{"compound": "Rh vacancy at the Si-terminated RhSi(011) surface (MnP structure)", "system": "bulk-terminated, minimum-surface-energy termination", "method": "DFT-r2SCAN", "remark": "not checked against measurements; a lower path may exist", "Vineyard frequency prefactor, [100] crossing hop [THz]": 400, "TS imaginary frequency, magnitude, across [100] [THz]": 2.6}